GGA-PBEsol predicts that YCo2Ga2 (I4/mmm) has a bulk modulus B0 of 126 GPa.
GGA-PBEsol predicts that CrPt3 (P63/mmc) has a bulk modulus B0 of 264 GPa.